| formula | space group | case | method | remark | result |
|---|---|---|---|---|---|
| MoO(CH2CHCHCH2) on Mo(110) | - | - | rev-vdW-DF2 | this method missed its lab check; close to its periodic image, so may depend on the cell's size | E_form using solid Mo and CH4, H2O and H2 gases as references 1.12 eV |
| orthorhombic ZrO2 | Pca21, no. 29 | substitutional palladium impurity at the zirconium site (Pd_Zr) | r2SCAN with HSE06 band edges | such peaks were too low in GaN | peak emission energy E_em for hole capture at charge -2 (if radiative) 1.67 eV |
| CCHCHCHCHC on Rh(111) | - | - | optB88-vdW//rev-vdW-DF2 | the same calculation in rev-vdW-DF2 missed its lab check | E_form using CH4 gas and H2 gas as references 5.63 eV |
| low-density a-InGaZnO4 model with ρ = 5.24 g·cm⁻³ | - | In atom (bonded to 6 O; 3.85 Å from the defect) at an O vacancy holding two H (charge +2; as one H on metal and a hydroxyl; the missing O was bonded to 2 In and 1 Ga; nearest metals Ga at 1.8 Å, In at 2.3 Å, In at 2.4 Å, Ga at 3.2 Å and In at 3.4 Å) | r2SCAN meta-GGA | such values missed their lab check, which had only other elements; a learned potential made the glass | ¹¹⁵In NMR quadrupolar coupling parameter C_Q 176 MHz; asymmetry η_Q of the quadrupole coupling tensor 0.23 |
| shorted MIM structure with rhodium-terminated RhAl(001) plates and a (001)-oriented P4mm PbTiO3 insulator | - | 16 cation planes thick, ending in TiO2 below and PbO above, CsCl-type RhAl strained to fit the film, abrupt single-domain model, polarized away from the top interface | r2SCAN+rVV10 | not checked against measurements; the electrode is strained by up to 7.8%; carriers spilled into the film in r2SCAN+rVV10, so barriers and fields reflect a pinned band edge, not the interface | OOP polarization at E = 0 for the atomic configuration at the center of the film 72.7 μC/cm²; dielectric displacement at the film centre 70.4 μC/cm² |
| gas-phase ion-pair formation e⁻ + ZnMe(GeH3) → ZnMe⁺ + GeH3⁻ + e⁻ | - | - | PBE0-D3(BJ)//ωB97X-D3(BJ) | not checked against measurements | minimum energy thermochemically required for the reaction at 0 K 8.58 eV |
| carbon–platinum neutral-atom pair in isolation | - | lowest-lying state found, central collision (b = 0), energy in the centre-of-mass frame | scalar-relativistic LDA | not checked against measurements; lacks spin-orbit coupling, which matters here | minimum interatomic separation R_min in a collision at 1 eV 1.250 Å; minimum interatomic separation R_min in a collision at 3 eV 1.222 Å; minimum interatomic separation R_min in a collision at 10 eV 1.147 Å; minimum interatomic separation R_min in a collision at 30 eV 1.022 Å; minimum interatomic separation R_min in a collision at 100 eV 0.835 Å |
| OH on p(2×2)-O/Ir(111), 0.25 ML O in fcc hollows | - | molecular adsorption, coverage 0.98 nm⁻² | r2SCAN+rVV10 | - | energy cost of deforming the surface to its adsorbed geometry 0.07 eV; E_def(adsorbate) 0.00 eV; interaction energy of the deformed adsorbate and surface -2.88 eV; nonlocal vdW term of the adsorption energy -0.15 eV; ΔZPE_ads 0.12 eV; harmonic wavenumber of the highest-frequency adsorbate mode 3725 cm-1 |